Compound, Symmetry, Method, Remark, Formation enthalpy [eV/atom]
Hg2SnCdSe4, "Pmn2_1, no. 31", r2SCAN+SOC, doubtful: it includes the strain energy of another functional's geometry, -0.34